DFT results

InGeO3 in P-31m was studied in r2SCAN meta-GGA, where its formation energy from the elements equals -1.73 eV/atom.